Computed values

When La7Rh4Pt [Cm] is calculated with r²SCAN, the Pt-site Vzz is -8.09 ×10²¹ V/m² and the Pt quadrupolar asymmetry parameter ηQ is 0.53. We ran r²SCAN + SOC on Y2CoRuGa [Imm2, No. 44] and found that its magnetocrystalline anisotropy K is 0.12 MJ/m³ and its MCA energy is 0.074 meV per magnetic atom.